Simulation summary

| Formula | Space group | Case | Functional | Remark | Result |
|---|---|---|---|---|---|
| 4H-SiC | P6_3mc | B at the C position next to Sc at the Si position (B_C–Sc_Si), 4H polytype, charge -1, spin 1/2, on the hexagonal site of C and the quasi-cubic site of Si, about Cs symmetry, nucleus: Si with 3 C at 1.88 to 1.89 Å and 1 B at 1.91 Å, 1.91 Å from the atom with the most spin | PBEsol on HSE06 geometries | - | atomic spin population (Voronoi partitioning) 0.025 electrons |
| monoclinic HfO2 | P2_1/c | W at the Hf position next to an O vacancy (W_Hf–V_O), O site surrounded by 4 Hf atoms averaging 2.20 Å away, m_tot(q = +2) = 2 μB, m_tot(q = +1) = 1 μB, q = +2 not in its ground-state configuration | r²SCAN | - | ΔQ (+2/+1) 3.43 amu^½ Å; largest atomic displacement between the +2 and +1 charge states 0.15 Å |
| zircon (ZrSiO4) | - | Al at the Si position next to an O vacancy (Al_Si–V_O), charge +1, atom: Zr with 7 O at 2.02 to 2.28 Å, 2.3 Å from the defect | r²SCAN | - | net Bader charge on Zr in the ground state 2.71 e; Zr Bader charge variation ΔQ with respect to the perfect lattice -0.04 e |
| indium zinc oxide (amorphous, 1 In per 3 Zn) | - | O atom (bonded to 2 In and 2 Zn; 3.84 Å from the defect) at an O vacancy (charge 0; the missing O was bonded to 3 In and 1 Zn; nearest metals In at 1.8 Å, In at 2.0 Å, Zn at 2.5 Å, In at 2.7 Å and In at 3.5 Å) | LAK on r2SCAN geometries | such values missed their lab check; a learned potential made the glass; it may ionize in a larger cell | ¹⁷O quadrupolar coupling constant C_Q 1.61 MHz |
| wurtzite BeO | - | C at the Be position (C_Be), 1E20 defects/cm3 of charge -2, C shifted off its lattice site (interstitial-like, adjacent vacancy), no phonon scattering by carriers, single-mode RTA, 300 K | HSE06 (partly with r2SCAN force constants) + T-matrix and Boltzmann transport | the same calculation in r2SCAN missed its lab check on dopants that give free carriers; the defect's scattering is probably a little low | frequency at which the cumulative κ_L reaches 50% of its total 7.7 THz; cutoff phonon mean free path for 50% accumulation of κ_lat 31 nm |
| BiSbTe3 | P2/m | Nb on Sb's site, an ordered alloy | r2SCAN+rVV10 with HSE06 band edges | an unsure finite-size correction; a charge may not be stable; this method missed its lab check on levels | ZPL (h⁺ capture at q = 0) 0.32 eV; reorganisation energy λ for hole capture by a centre of charge 0 0.13 eV; ⟨ħω⟩ (h⁺ capture, initial q = 0) 14 meV; lower-bound estimate of the Huang–Rhys parameter S for hole trapping in charge state 0 9.2; classical barrier for nonradiative hole capture in charge state 0 0.07 eV |
| hydrogen-terminated silicon (100)-(2×1) with singly capped dimer atoms and 6.8 × 10¹⁴ cm⁻² of iodine in place of hydrogen | - | recoil ejection of SiI from the surface, entire SiI fragment knocked perpendicularly away from the surface, initially held by 3 Si–Si bonds with its Si atom 2.45 Å lower than the highest atom, lateral cell area 1.18 nm², 0 K | r²SCAN | Bader's method divides the host's own bonds unreliably | Bader effective charge of the struck silicon atom before momentum transfer 0.45 e; average Bader charge on the bonded Si neighbours prior to recoil 0.15 e |
| indium gallium oxide (amorphous, 2 In per 1 Ga) | - | O atom (bonded to 3 In and 1 Ga; 3.26 Å from the defect) at interstitial H (charge +1; as a hydroxyl; nearest metals In at 2.3 Å, In at 2.6 Å, In at 2.7 Å, In at 2.7 Å and Ga at 3.0 Å) | r²SCAN | such values missed their lab check; a learned potential made the glass | ¹⁷O quadrupolar coupling constant C_Q -3.80 MHz; asymmetry parameter η of the electric field gradient tensor 0.78 |
| O-covered Ir(111) (0.25 ML, fcc sites, 2×2) | - | N atom (in C4H12N2Si; bonded to 2 C and Si, and to Ir of the surface) of reacted SiH2(NMe2)2 (split into C4H12N2Si (on Ir and O), H (on O) and H (on Ir)), surface coverage 0.98 nm⁻² | r2SCAN on r2SCAN+rVV10 geometries | other products may be lower | N Bader charge (ground state) -1.37 e; Bader charge of N with the core hole (hole charge included) -1.27 e; number of electrons gained by the adsorbate on core-hole formation from Bader analysis, which overestimates the charge transfer 0.67 |
| amorphous In-Ga-Zn-O (In:Ga:Zn = 2:1:2) | - | Ga atom (bonded to 4 O; 3.86 Å from the defect) at an O vacancy holding one H (charge +1; as H on metal; the missing O was bonded to 1 In, 1 Ga and 1 Zn; nearest metals Ga at 1.7 Å, In at 2.3 Å, Zn at 2.4 Å, In at 3.3 Å and Zn at 3.3 Å) | HSE06 on r2SCAN geometries | such values missed their lab check; a learned potential made the glass | nuclear quadrupole coupling constant C_Q of ⁷¹Ga 28.0 MHz |
| intermediate in the aqueous cleavage of the Si-O bond of SiH(GeH3)2-OH (a cluster model of SiGe) by OH⁻ | - | 3 further explicit waters, etchant at 1 mol/L, associative path; at this point: adduct | ωB97M-V/SMD//B3LYP-D4 | - | Si-O WBO (bond to leaving group) 0.58; IAO partial charge of the central Si 1.11 e; IAO charge on the leaving O -0.86 e |
| the first intermediate in the aqueous cleavage of the Si-O bond of Si(OSiH3)(OH)F-OSiH3 (a cluster model of SiO2) by HF with HCl | - | 3 further explicit waters, etchant at 1 mol/L, its parts already together, associative path; at this point: adduct | B3LYP-D4/C-PCM | - | d(Si–O) for the bond to the leaving group 1.654 Å |
| gallium zinc oxide (amorphous, 5 Ga per 1 Zn) | - | O atom (bonded to 3 Ga; 3.94 Å from the defect) at an O vacancy holding two H (charge 0; as two H on metals; the missing O was bonded to 3 Ga; nearest metals Ga at 1.7 Å, Ga at 1.9 Å, Ga at 2.0 Å, Ga at 3.2 Å and Zn at 3.2 Å) | r²SCAN | such values missed their lab check; a learned potential made the glass; includes a lasting rearrangement of the glass | ¹⁷O quadrupolar coupling constant C_Q 4.72 MHz; asymmetry parameter η of the electric field gradient tensor 0.71 |
| bare Ru(0001) surface | - | band of the rock of CH3 bonded to N (mixed with the antisymmetric N-C stretch of CH3 bonded to N; the 2nd highest in wavenumber of 4 such; 10 modes per cell) at the reacting site after the step Hf(NMe2)4 → Hf(NMe2)3* + NMe2*, A_cell = 1.0 nm² | r2SCAN+rVV10 | not checked against measurements; the product may have lower forms | integrated IR absorption intensity per cell, polarised along the surface normal 2.9 km/mol |
| the aqueous cleavage of the Si-C bond of SiF3-CH2Si(OH)3 (a cluster model of SiC or SiCO) by acid hydrolysis with H3O⁺ | - | 3 further explicit waters, etchant at 1 mol/L, associative path | ωB97M-V/SMD//B3LYP-D4 | this method missed its lab check; probably too high, as the hydronium must stay beside the bond | gas-phase electronic component of the free-energy barrier at 25 °C 130.2 kJ mol⁻¹; continuum solvation correction ΔΔG_solv to the free-energy barrier at 25 °C -16.0 kJ mol⁻¹; vibrational zero-point term in the activation Gibbs energy at T = 25 °C 6.5 kJ mol⁻¹; ΔH_therm contribution to ΔG‡(25 °C) -8.7 kJ mol⁻¹; -TΔS term in the Gibbs free energy barrier at 25 °C 72.9 kJ mol⁻¹ |
| α-Al2O3 | R-3c | Ga on Al's site next to Zn on Al's site, charge +1, spin 1, about C1 symmetry, nucleus: Zn with 6 O at 1.92 to 2.23 Å, part of the defect, 2.23 Å from the atom with the most spin | PBEsol on HSE06 geometries | HSE06, which gave the structure, may spread the hole too far; the isotropic part lacks core polarization | isotropic part of the zinc-67 hyperfine coupling -25.6 MHz; ⁶⁷Zn dipolar hyperfine coupling T (A∥ = a_iso + 2T) -2.97 MHz |
| amorphous In-Ga-Zn-O (In:Ga:Zn = 3:2:1) | - | O atom (bonded to 4 In at 2.20 to 2.23 Å), quenched, defect-free, sample ID 8 | LAK on r2SCAN geometries | such values missed their lab check; a learned potential made the glass | ¹⁷O quadrupolar coupling constant C_Q -1.79 MHz |
| α-cristobalite SiO2(101) with 4.9 Q³ silanols/nm² | - | surface O atom (bonded to H and Si, and to Y of the adsorbate; donating an H bond to O; 0.1 Å below the adsorbate-free surface's top heavy atom) beside the adsorbed product of the step O-H* + YCp3 → O-Y(C5H5)2* + CpH, surface coverage 0.61 nm⁻² | HSE06 ΔSCF on r2SCAN+rVV10 geometries | its lab check passed, but had no case like this; the product may have lower forms | O 1s binding energy (referenced to the vacuum level of the adsorbate-free surface, calibrated to one measured line) 539.03 eV; ΔBE(O 1s) vs. the substrate peak 1.08 eV |
| substitutional W on the Si site at the coherent C54 TiSi2(001)/O-terminated α-quartz SiO2(0001) interface | - | solute coverage of one atom per 0.59 nm², surface unit cells matched 1:1, relative rotation 0.1°, -2.9% and -3.4% strain on SiO2, a < b < c setting | r²SCAN | this method missed its lab check; an idealized interface, with no sites tried inside the SiO2; may not be fully relaxed; may depend strongly on the coverage; the host has moments that may be an artifact; the conductor would break within itself first; the fracture surfaces are metastable; the bare oxygen-rich face may have a lower form | Rice-Wang strengthening energy per solute atom (positive = strengthening, negative = embrittling), solute remaining on the TiSi2 surface -0.39 eV; ΔW_sep/A, solute on the TiSi2 fracture surface -0.11 J m⁻² |
| amorphous Si2N2O with 1.7 NH2/nm², 3.4 OH/nm² and 3.4 NH/nm², after uptake of 6.8 HF/nm² | - | reaction HF(g) → HF(surface, split or whole), A = 1.18 nm² per surface cell | r2SCAN+rVV10 | not checked against measurements; a rebuilt layer, which a real surface needn't reach; its edge-sharing tetrahedra may be unusually reactive; one patch of a glass that a learned potential made; the starting surface has a lower form | average reaction energy from 5.1 per nm² to this coverage -1.39 eV |
| amorphous In-Zn oxide (In:Zn = 2:1) | - | metal atom (of those within 4 Å) whose 1s level changes most at interstitial H (charge +1) | LAK ΔSCF on r2SCAN geometries | not checked against measurements; a learned potential made the glass; without the cell's charged background, about 0.2 eV higher per unit of positive charge; some sites include a lasting rearrangement of the glass | avg. ΔBE(In 3d) (18 In sites, vs. mean In BE of the defect-free film) 0.08 eV; lower end of the range of In 3d binding-energy shifts ΔE_b at 18 In sites (zero at the In mean of the film without defects) -0.23 eV; XPS binding-energy shift of In 3d from the indium average in the defect-free film (highest value among 18 sites where the probed atom is In) 0.64 eV; average In 3d binding energy shift of the 11 In atoms coordinated by 5 O, with respect to the In average in the defect-free film 0.14 eV; average In 3d binding energy shift of the 6 In atoms coordinated by 6 O, with respect to the In average in the defect-free film -0.01 eV |
| amorphous In-Ga-Zn-O (In:Ga:Zn = 1:3:6) | - | Ga atom (bonded to 4 O and 1 H; to 4 O without the defect; 1.89 Å from the defect) at interstitial H (charge -1; as H on metal; nearest metals Zn at 1.7 Å, Ga at 1.9 Å, Ga at 2.8 Å, In at 2.8 Å and Zn at 2.9 Å) | r²SCAN | not checked against measurements; a learned potential made the glass; usually not the lowest form at this charge; without the cell's charged background, about 0.2 eV higher per unit of positive charge; with the core hole its sign may differ | initial-state Ga 1s core-level shift (CLS) from the mean Ga binding energy in the defect-free film 0.19 eV; initial-state contribution to the Ga 1s binding energy shift, referenced to the same atom with no defect present 0.11 eV |
| H-adsorbed ZrN(100) (θ = 19.1 H/nm², initially adsorbate-free surface) | - | reaction 1/2 H2(g) → H(surface), A = 0.84 nm² per surface cell | rev-vdW-DF2//r2SCAN+rVV10 | not checked against measurements; a rebuilt layer, which a real surface needn't reach | cumulative average reaction energy up to this coverage, starting from zero -0.02 eV; average reaction energy from 14.3 per nm² to this coverage 0.03 eV |
| cubic diamond (C) | - | substitutional Ru atom (Ru_C), charge +1, spin 1/2, about D2d symmetry, nucleus: C with 3 C at 1.51 to 1.52 Å and 1 Ru at 1.82 Å, 1.82 Å from the atom with the most spin, mean of 4 alike | DD-PBE0 on HSE06 geometries | - | isotropic HFCC for ¹³C -12.9 MHz; dipolar part of the ¹³C hyperfine interaction, (A∥ − A_iso)/2 1.44 MHz; atomic spin population (Voronoi partitioning) 0.007 electrons |